First-principles data

When Al2Ga2SbAs3 [P-4m2, No. 115] is calculated with GW (G0W0@PBEsol), the computed direct band gap is 1.359 eV. When NbLaBa2O6 [C2/m, No. 12] (-1.5% isotropic strain within the (010) plane) is calculated with DFT (r2SCAN), the maximum first-shell bond length around lanthanum is 2.381 Å and the strain component in the direction normal to (010) is 1.344 %. When MnKP3O9 [P-6c2, No. 188] is calculated with PBE+U, the magnetic moment is 0.00 Bohr magnetons per atom. We ran DFT-PBEsol on NbTiO4 [P-4m2, No. 115] and found that its density of electronic states g(E) within roughly 0.2 eV on either side of the Fermi level is 0.705 states/eV per atom, its spin polarization ratio near the Fermi energy is 84.00 % and its maximum site-projected spin moment is 0.467 μ_B. We ran DFT-PBEsol on Al4CuNiIr2 [Cmmm, No. 65] and found that its density of electronic states g(E) within roughly 0.2 eV on either side of the Fermi level is 0.300 states/eV per atom. When Tc [Im-3m] is calculated with DFT-PBE, the crystal density is 11.15 g cm⁻³, the avg. NN distance rNN is 2.665 Å, the a is 3.078 Å and the d_min(Tc–any atom) is 2.665 Å. Experiment gives Tc (hexagonal, P63/mmc) a density of 11.5 g/cm³ (293.15 K). When Mo2W2SeS7 [Cm, No. 8] is calculated with PBE+D3(BJ) (remark: doubtful), the CBM effective mass is 0.54 m_e. We ran SevenNet-l3i5 (machine-learned potential) on CuAg2Co [Ama2, No. 40] (+2% [010] uniaxial strain) and found that its mean atomic volume is 15.0 Å3/atom. We ran PET-OMat-S (machine-learned potential) on EuZnSiSe4 [Ama2] (-1% biaxial strain in the (010) plane) and found that its mean atomic volume is 26.1 Å3/atom. We ran DFT-PBEsol on spinel CdCr2S4 [Fd-3m] (spins ferromagnetic) and found that its magnetic moment is 0.86 Bohr magnetons per atom. Experimentally, CdCr2S4 (spinel, Fd-3m) has a saturation moment per atom of 0.86 μB. When SnMgLi2 [P4/mmm, No. 123] is calculated with PBE+D3(BJ) (remark: doubtful), the Fermi-surface average of vF is 10.14 10⁵ m/s. When WSi3C4 [P3m1] (+2.25% biaxial strain in the (0001) plane) is calculated with DFT (r2SCAN), the mean atomic volume is 11.4 Å3/atom.